Compound	Space group	System	Method	Remark	Result
TaNbAsP	Cm	uniaxial strain ε = -1.2% along [010]	r2SCAN	-	strain energy 1.824 meV/atom; σ_uniaxial (tensile > 0) -2.892 GPa
ordered Si0.5Ge0.5	Pmma	-3% (100) biaxial strain	GFN1-xTB (tight binding)	-	strain energy 18.97 meV/atom; direction-averaged in-plane stress σip (positive for tension) -4.290 GPa
intermetallic NiPt	R-3m	under +3% shear between [0001] and [11-20]	PET-OMat-S (machine-learned potential)	-	strain energy 3.147 meV/atom; stress in shear 2.497 GPa
hafnium tantalum carbide HfTa3C4	C2/m	-1% (100) biaxial strain	PET-OMat-S (machine-learned potential)	-	strain energy 3.776 meV/atom; direction-averaged in-plane stress σip (positive for tension) -5.404 GPa
BiSb3S6	-	atomically thin sheet, ε_biax = -0.8% in plane	PBE+D3(BJ)	-	strain energy 1.039 meV/atom; mean normal membrane stress (tension positive) -0.793 N/m
Hf3Nb5C2N6	Amm2	+2% (001) biaxial strain	PET-OMAD-S (machine-learned potential)	-	strain energy 14.35 meV/atom; direction-averaged in-plane stress σip (positive for tension) 10.07 GPa
InGa3As4	P-43m	+2.4% biaxial strain in the (001) plane, other dimensions held	HSE06+D3(BJ)-ATM	doubtful: it includes the strain energy of another functional's geometry	strain energy 25.56 meV/atom
wurtzite zinc monosulfide	P6_3mc	-2% (0001) biaxial strain	PBE	-	strain energy 7.874 meV/atom; direction-averaged in-plane stress σip (positive for tension) -3.054 GPa
intermetallic NiAg	R-3m	+3% (11-20) biaxial strain	EAM (force field)	-	strain energy 15.51 meV/atom; direction-averaged in-plane stress σip (positive for tension) 5.657 GPa
lead titanium nitride PbTiN2	P4/nmm	-3.6% (100) biaxial strain	r2SCAN	-	strain energy 24.62 meV/atom; direction-averaged in-plane stress σip (positive for tension) -8.107 GPa
lithium silver selenide LiAgSe	P4/nmm	+1% (001) biaxial strain	MACE-MPA-0 (machine-learned potential)	-	strain energy 0.856 meV/atom; direction-averaged in-plane stress σip (positive for tension) 0.718 GPa
Hf2Si2PI	P4mm	uniaxial strain ε = +2% along [001]	SevenNet-0 (machine-learned potential)	doubtful: it relaxed to a cell whose proportions differ from the given one's by over 8%	strain energy 0.529 meV/atom; σ_uniaxial (tensile > 0) 0.383 GPa
Hf2ZrTiO8	P2	+1.6% uniaxial strain along [001]	SevenNet-l3i5 (machine-learned potential)	-	strain energy 0.964 meV/atom; σ_uniaxial (tensile > 0) 1.436 GPa
Ti4GeSi7	C2	+2% uniaxial strain along [001]	r2SCAN	-	strain energy 4.502 meV/atom; σ_uniaxial (tensile > 0) 5.342 GPa
α-cristobalite SiO2	P41212	+3.6% biaxial strain in the (001) plane, other dimensions held	non-SCC DFTB (tight binding)	-	strain energy 7.907 meV/atom; direction-averaged in-plane stress σip (positive for tension) 2.479 GPa
cobalt(II) aluminate spinel	-	uniaxial strain ε = -2.4% along [110]	rigid-ion Morse (force field)	-	strain energy 4.132 meV/atom; σ_uniaxial (tensile > 0) -6.003 GPa
ordered Hf0.25Zr0.75O2	Amm2	ε = +2.25% along [010], all other strain components zero	PBE	-	strain energy 5.666 meV/atom; σ_uniaxial (tensile > 0) 7.122 GPa
Mo2S2SeTe	P3m1	+2.4% biaxial strain in the (0001) plane	PBE+D3(BJ)	-	strain energy 14.77 meV/atom; direction-averaged in-plane stress σip (positive for tension) 4.913 GPa
orthorhombic perovskite barium metatitanate	-	uniaxial strain ε = +1.5% along [010]	PET-OMat-S (machine-learned potential)	-	strain energy 1.328 meV/atom; σ_uniaxial (tensile > 0) 2.030 GPa
InAlO3	R32	+1.5% uniaxial strain along [1-100]	PBEsol	-	strain energy 1.744 meV/atom; σ_uniaxial (tensile > 0) 3.698 GPa
barium titanium tin oxide Ba2TiSnO6	P4/mmm	+1% (110) biaxial strain	r2SCAN	-	strain energy 2.410 meV/atom; direction-averaged in-plane stress σip (positive for tension) 3.157 GPa
Cs2TiGe3O9	P6_3/m	-1.5% (0001) biaxial strain	PET-MAD-S 1.6 (machine-learned potential)	-	strain energy 2.735 meV/atom; direction-averaged in-plane stress σip (positive for tension) -1.918 GPa
ordered Mg0.5Zn0.5O	R3m	+2.4% (0001) biaxial strain	RPBE	-	strain energy 9.973 meV/atom; direction-averaged in-plane stress σip (positive for tension) 5.242 GPa
Tl2MnGeTe4	I-42m	+2.4% biaxial strain in the (001) plane	SevenNet-0 (machine-learned potential)	-	strain energy 3.909 meV/atom; direction-averaged in-plane stress σip (positive for tension) 0.782 GPa
Bi3TeSe2	P-3m1	biaxially strained by +3% in the (0001) plane, cell otherwise fixed	PET-OMat-S+D3(BJ) (machine-learned potential)	-	strain energy 13.87 meV/atom; direction-averaged in-plane stress σip (positive for tension) 2.383 GPa
zinc tin trioxide	R32	-3.6% (0001) biaxial strain	SevenNet-l3i5 (machine-learned potential)	-	strain energy 29.73 meV/atom; direction-averaged in-plane stress σip (positive for tension) -11.49 GPa
HfTa2Ge6	C222	-3% biaxial strain in the (100) plane, other dimensions held	PET-MAD-S 1.6 (machine-learned potential)	-	strain energy 38.02 meV/atom; direction-averaged in-plane stress σip (positive for tension) -13.41 GPa
barium lead tin oxide BaPbSn2O6	Amm2	+1.6% (001) biaxial strain	PET-OMat-S (machine-learned potential)	-	strain energy 5.914 meV/atom; direction-averaged in-plane stress σip (positive for tension) 3.957 GPa
AlBAsSb	R3m	+1.5% (0001) biaxial strain	PET-OMat-S (machine-learned potential)	doubtful: it relaxed to a cell whose proportions differ from the given one's by over 8%	strain energy 0.683 meV/atom; direction-averaged in-plane stress σip (positive for tension) 0.278 GPa
ordered Ge0.75Si0.25O2	R-3	-3% (10-10) biaxial strain	PET-MAD-S 1.6 (machine-learned potential)	-	strain energy 30.63 meV/atom; direction-averaged in-plane stress σip (positive for tension) -20.90 GPa
Ca4ZnO5	I4/mmm	+3% uniaxial strain along [001], other dimensions held	PBE	-	strain energy 6.389 meV/atom; σ_uniaxial (tensile > 0) 5.056 GPa
ordered Ga0.5Al1.5O3	R3	-1.5% (0001) biaxial strain	LDA	-	strain energy 7.016 meV/atom; direction-averaged in-plane stress σip (positive for tension) -8.951 GPa